{"formula": "Ba2SrN3H3", "sg": "I4mm", "xc": "DFT (r2SCAN)", "net magnetic moment [μB/atom]": 0.00}
{"formula": "Rb₄ThO₄", "sg": "C2/m", "xc": "DFT (r2SCAN)", "net magnetic moment [μB/atom]": 0.00}
{"formula": "full-Heusler Ba₂HgSn", "xc": "DFT (r2SCAN)", "volume [Å³/atom]": 37.6}
{"formula": "LiTiPdIn", "sg": "F4̄3m", "xc": "DFT (r2SCAN)", "net magnetic moment [μB/atom]": 0.00}
{"formula": "CsNaCd₃O₄", "sg": "Cm", "xc": "hybrid DFT (HSE06)", "formation energy [eV/atom]": -1.10}
{"formula": "Y4PtTe3", "sg": "Pm-3m", "xc": "r²SCAN+rVV10", "largest atomic moment [μB]": 0.14, "magnetisation [T]": 0.07, "size of the spin polarisation at Fermi level [%]": 21, "lead of parallel spins over the best other order [meV per magnetic atom]": 11}
{"formula": "AgCdF₃", "sg": "R3c", "xc": "DFT (r2SCAN)", "Fröhlich coupling α of the electrons": 3.64, "binding of the electrons' large polaron [meV]": 123.1, "mean energy of the longitudinal polar phonons [meV]": 32, "electronic permittivity behind the polarons": 2.82, "static permittivity behind the polarons": 10.7}
{"formula": "KNaSe₃", "sg": "Cmc2₁", "xc": "DFT (r2SCAN)", "theoretical least direct gap [eV]": 0.79}
{"formula": "YGaS₂", "sg": "R3m", "xc": "DFT (r2SCAN)", "volume [Å³/atom]": 24.6}
{"formula": "TlPd₂S₃", "sg": "R3̄m", "xc": "r²SCAN, of the electrons alone, at long wavelengths", "refractive index": 3.550, "birefringence": 0.653}
{"formula": "Ho₂O₂(CN₂)", "sg": "P3̄m1", "xc": "DFT (r2SCAN)", "density [g/cm³]": 6.99, "energy above competing phases [meV/atom]": -70}
{"formula": "CHAsO", "sg": "Cmc21", "xc": "optB86b-vdW", "density [g/cm³]": 4.21, "energy above competing phases [meV/atom]": 559}
{"formula": "AcCl₃ (actinium(III) chloride)", "sg": "P6₃/m", "case": "gap: HSE06, wavelength: 589, thickness: 500", "xc": "r²SCAN with independent particles and HSE06's gap, at long wavelengths", "long-wave refractive index by independent particles": 1.82, "long-wave birefringence by independent particles": 0.030}
{"formula": "BaO (baria)", "sg": "Cmcm", "xc": "DFT (r2SCAN)", "volume [Å³/atom]": 22.8}
{"formula": "BaN₆ (barium diazide)", "sg": "P6₃/m", "experimental value": "BaN6 (P21/m): density = 3.22 g/cm³", "xc": "DFT-PBEsol", "density [g/cm³]": 2.19, "states at Fermi level [per eV per atom]": 0.90}
{"formula": "Ba₂Pd₄Sb₂Se", "sg": "P3̄m1", "xc": "DFT (r2SCAN)", "share of sunlight that a flat surface absorbs [%]": 51, "plasmonic quality −ε1/ε2 at 633 nm": 0.00, "reflectance at 633 nm [%]": 48, "transmittance of daylight through a film 10 nm thick [%]": 51, "contrast of the reflectance between polarisations at 633 nm [points]": 0, "mean ε2 of the transitions between bands from 800 to 2500 nm": 17.7}
{"formula": "Ge₂P₂Se₆", "sg": "Pc", "xc": "r²SCAN+rVV10", "formation energy [eV/atom]": -0.16}
{"formula": "NiHg2In2", "sg": "Pn-3m", "xc": "DFT (r2SCAN)", "density [g/cm³]": 10.20, "energy above competing phases [meV/atom]": 72, "cohesive energy [eV/atom]": 2.12, "states at Fermi level [per eV per atom]": 0.64}
{"formula": "ScTa₃C₄", "sg": "Pm3̄m", "xc": "DFT-PBEsol", "formation energy [eV/atom]": -0.75}
{"formula": "Ag₂Cd₅In₄Se₁₂", "sg": "I4̄", "xc": "r²SCAN+rVV10", "density [g/cm³]": 5.58, "energy above competing phases [meV/atom]": 5, "cohesive energy [eV/atom]": 3.07}
{"formula": "ScOCl (scandium oxide chloride)", "sg": "P6̄m2", "xc": "r²SCAN+rVV10", "volume [Å³/atom]": 17.7}
{"formula": "NaBaSeF", "sg": "P4/nmm", "xc": "r²SCAN+rVV10", "net magnetic moment [μB/atom]": 0.00}
{"formula": "Sr₄Sb₂O", "sg": "I4mm", "xc": "r²SCAN+rVV10", "formation energy [eV/atom]": -1.84}
{"formula": "MgCd(CO₃)₂", "sg": "P1̄", "xc": "DFT (r2SCAN)", "shear modulus [GPa]": 49, "Young's modulus [GPa]": 128}
{"formula": "Sr₂H₂IBr", "sg": "P2₁/m", "xc": "DD-r²SCANH with spin-orbit coupling", "excess of the least direct gap over the band gap by DD-r2SCANH [eV]": 0.00}
{"formula": "Ba₃CrN₃", "sg": "P6₃/m", "xc": "DFT (r2SCAN)", "formation energy [eV/atom]": -0.94}
{"formula": "antifluorite dipotassium monoxide", "sg": "Fm3̄m", "case": "temperature: 300", "xc": "Boltzmann equation in r²SCAN", "mean lattice thermal conductivity at 300 K by the Boltzmann equation in r2SCAN [W/(m K)]": 3.88, "lattice thermal conductivity in its worst direction at 300 K by the Boltzmann equation in r2SCAN [W/(m K)]": 3.88, "ratio of the best direction's lattice thermal conductivity to the worst's at 300 K by the Boltzmann equation in r2SCAN": 1.00}
{"formula": "Cs₄PtH₄", "sg": "Pmmm", "xc": "r²SCAN+rVV10", "formation energy [eV/atom]": -0.34}
{"formula": "LiHf₂N₃", "sg": "C2/m", "xc": "hybrid DFT (HSE06)", "theoretical least direct gap [eV]": 1.90}
{"formula": "CaMgPb₂", "sg": "P4/mmm", "xc": "DFT (r2SCAN)", "formation energy [eV/atom]": -0.39}
{"formula": "CsInSBr₂", "sg": "Cm", "xc": "r²SCAN+rVV10", "volume [Å³/atom]": 33.9}
{"formula": "Na₄WMo₃O₁₄", "sg": "Cmc2₁", "xc": "r²SCAN+rVV10", "formation energy [eV/atom]": -2.25}